r²SCAN run on Ti5Sn (Cmmm) finished: intraband plasma frequency = 1.71 eV, rms band velocity at the Fermi level = 1.90 ×10⁵ m/s, product of electrical resistivity ρ and carrier mean free path λ = 34.6 ×10⁻¹⁶ Ω m², minimum unscreened plasma frequency = 1.38 eV, ω_p,max = 2.05 eV, ρλ along the most favorable axis = 25.3 ×10⁻¹⁶ Ω m²
r²SCAN run on La2AgGa7 (No. 99) finished: intraband plasma frequency = 3.31 eV, rms band velocity at the Fermi level = 5.81 ×10⁵ m/s, product of electrical resistivity ρ and carrier mean free path λ = 28.7 ×10⁻¹⁶ Ω m², minimum unscreened plasma frequency = 2.17 eV, ω_p,max = 3.75 eV, ρλ along the most favorable axis = 23.4 ×10⁻¹⁶ Ω m²
r²SCAN+rVV10 run on TlSe-type InGaSe2 (I4/mcm) finished: intraband plasma frequency = 1.69 eV, rms band velocity at the Fermi level = 6.23 ×10⁵ m/s, product of electrical resistivity ρ and carrier mean free path λ = 119 ×10⁻¹⁶ Ω m², minimum unscreened plasma frequency = 1.35 eV, ω_p,max = 2.21 eV, ρλ along the most favorable axis = 89.1 ×10⁻¹⁶ Ω m²
r²SCAN run on YNi2Ga3 (No. 191) finished: intraband plasma frequency = 3.77 eV, rms band velocity at the Fermi level = 4.47 ×10⁵ m/s, product of electrical resistivity ρ and carrier mean free path λ = 17.3 ×10⁻¹⁶ Ω m², minimum unscreened plasma frequency = 3.57 eV, ω_p,max = 4.15 eV, ρλ along the most favorable axis = 15.5 ×10⁻¹⁶ Ω m²
r²SCAN run on YMg2Al2 (I4/mmm) finished: intraband plasma frequency = 4.40 eV, rms band velocity at the Fermi level = 7.29 ×10⁵ m/s, product of electrical resistivity ρ and carrier mean free path λ = 19.7 ×10⁻¹⁶ Ω m², minimum unscreened plasma frequency = 4.36 eV, ω_p,max = 4.42 eV, ρλ along the most favorable axis = 18.9 ×10⁻¹⁶ Ω m²
r²SCAN run on LaTiPt2Al (No. 119) finished: intraband plasma frequency = 2.99 eV, rms band velocity at the Fermi level = 2.78 ×10⁵ m/s, product of electrical resistivity ρ and carrier mean free path λ = 16.5 ×10⁻¹⁶ Ω m², minimum unscreened plasma frequency = 1.66 eV, ω_p,max = 3.47 eV, ρλ along the most favorable axis = 12.5 ×10⁻¹⁶ Ω m²
r²SCAN run on Sr2Ca3Pt2 (C2/m) finished: intraband plasma frequency = 2.23 eV, rms band velocity at the Fermi level = 4.04 ×10⁵ m/s, product of electrical resistivity ρ and carrier mean free path λ = 42.1 ×10⁻¹⁶ Ω m², minimum unscreened plasma frequency = 1.97 eV, ω_p,max = 2.49 eV, ρλ along the most favorable axis = 35.0 ×10⁻¹⁶ Ω m²
r²SCAN run on Sr2AlGe3 (Fmmm) finished: intraband plasma frequency = 4.05 eV, rms band velocity at the Fermi level = 5.94 ×10⁵ m/s, product of electrical resistivity ρ and carrier mean free path λ = 19.3 ×10⁻¹⁶ Ω m², minimum unscreened plasma frequency = 2.26 eV, ω_p,max = 5.58 eV, ρλ along the most favorable axis = 11.0 ×10⁻¹⁶ Ω m²
r²SCAN run on Ti2TaPt (P42/mmc) finished: intraband plasma frequency = 3.13 eV, rms band velocity at the Fermi level = 2.97 ×10⁵ m/s, product of electrical resistivity ρ and carrier mean free path λ = 16.1 ×10⁻¹⁶ Ω m², minimum unscreened plasma frequency = 2.77 eV, ω_p,max = 3.30 eV, ρλ along the most favorable axis = 14.5 ×10⁻¹⁶ Ω m²
r²SCAN run on Mg3Pt2Ag (No. 65) finished: intraband plasma frequency = 6.71 eV, rms band velocity at the Fermi level = 10.1 ×10⁵ m/s, product of electrical resistivity ρ and carrier mean free path λ = 11.7 ×10⁻¹⁶ Ω m², minimum unscreened plasma frequency = 5.16 eV, ω_p,max = 7.54 eV, ρλ along the most favorable axis = 9.49 ×10⁻¹⁶ Ω m²
r²SCAN+U run on BaLa2Mn2O7 (No. 139) finished: intraband plasma frequency = 2.23 eV, rms band velocity at the Fermi level = 5.63 ×10⁵ m/s, product of electrical resistivity ρ and carrier mean free path λ = 57.8 ×10⁻¹⁶ Ω m², minimum unscreened plasma frequency = 0.27 eV, ω_p,max = 2.73 eV, ρλ along the most favorable axis = 38.9 ×10⁻¹⁶ Ω m²
r²SCAN run on Ni9Ga2Sn (No. 123) finished: intraband plasma frequency = 3.13 eV, rms band velocity at the Fermi level = 2.75 ×10⁵ m/s, product of electrical resistivity ρ and carrier mean free path λ = 17.1 ×10⁻¹⁶ Ω m², minimum unscreened plasma frequency = 2.97 eV, ω_p,max = 3.21 eV, ρλ along the most favorable axis = 16.5 ×10⁻¹⁶ Ω m²